Formula, Symmetry, Case, Functional, Remark, Result
Sc2HfPd9, P4/mmm, "neutral point defect Va_Pd (site 1 of 4), 24-atom supercell", PBEsol, -, density of states within about 0.4 eV of the Fermi level 0.504 states/eV per atom
BaCaLa, P4/nmm, -, PET-OMat-S (machine-learned potential), -, formation energy 0.05 eV per atom
MgAs2O6, P-31m, -, SevenNet-l3i5 (machine-learned potential), -, formation energy -1.59 eV per atom
Sr2PdNiAs4, Pm, "point defect Ag_Pd, 1-in-4 replacement", r2SCAN, doubtful: it includes the strain energy of another functional's geometry, substitution energy 1.23 eV